Calculations on the reaction of adsorbed N2H4 with adsorbed O to give adsorbed NH2NH and adsorbed OH on Mo(110) pre-covered with 6.2 O atoms per nm² (A = 1.12 nm²) with harmonic transition-state theory on optB88-vdW//rev-vdW-DF2 (remark: the same calculation in rev-vdW-DF2 missed its lab check on clean surfaces' barriers) yield a log10 of the forward rate constant in s⁻¹ (200 °C, per site at unit coverages) of 5.3, a log10 of the forward rate constant in s⁻¹ (300 °C, per site at unit coverages) of 6.6, a log10 of the forward rate constant in s⁻¹ (400 °C, per site at unit coverages) of 7.5 and a log10 of the backward rate constant in s⁻¹ (300 °C, per site at unit coverages) of 2.0.

With harmonic transition-state theory on optB88-vdW//rev-vdW-DF2, we obtain for the reaction Ru(Me-amd)2(CO)* → Ru(Me-amd)(CO)* + Me-amd* on Ru(10-11) (Me-amd: N,N'-dimethylacetamidinate) (remark: the same calculation in rev-vdW-DF2 missed its lab check on barriers) a log10 of the forward rate constant in s⁻¹ (200 °C) of 8.1, a log10 of the forward rate constant in s⁻¹ (300 °C) of 9.2 and a log10 of the forward rate constant in s⁻¹ (400 °C) of 9.9.